Calculated properties

a-Si–Zr–Al–O (22.2 at.% Si, 6.8 at.% Zr, 5.1 at.% Al and 65.8 at.% O); r²SCAN with HSE06's shift (remark: a learned potential made the glass); calculated Eg (Tauc): 5.686 eV; n(633 nm): 1.614
a-Ta–Si–Sr–O (17.4 at.% Ta, 8.2 at.% Si, 7.2 at.% Sr and 67.2 at.% O); r²SCAN with HSE06's shift (remark: a learned potential made the glass); calculated Eg (Tauc): 4.993 eV; n(633 nm): 1.881
Ge0.42Se0.31Te0.19P0.08 glass; r²SCAN with HSE06's shift (remark: a learned potential made the glass; this method failed a lab check: Tauc gap, between like materials); calculated Eg (Tauc): 0.595 eV
Nb0.63Al0.37O2.13 glass; r²SCAN with HSE06's shift (remark: a learned potential made the glass); calculated Eg (Tauc): 4.205 eV; n(633 nm): 2.049
Al0.61Li0.2Sr0.19O1.2 glass; r²SCAN with HSE06's shift (remark: a learned potential made the glass); calculated Eg (Tauc): 5.342 eV; n(633 nm): 1.662
silicon boron oxynitride glass (Si0.86B0.14O0.291N1.093); r²SCAN with HSE06's shift (remark: a learned potential made the glass); calculated Eg (Tauc): 4.565 eV; n(633 nm): 1.940
amorphous Hf38Al36Zr26 oxide; r²SCAN with HSE06's shift (remark: a learned potential made the glass); calculated Eg (Tauc): 5.364 eV; n(633 nm): 1.992
Te0.63Sb0.2Se0.11Ge0.06 glass; r²SCAN with HSE06's shift (remark: a learned potential made the glass; this method failed a lab check: Tauc gap, between like materials); calculated Eg (Tauc): 0.629 eV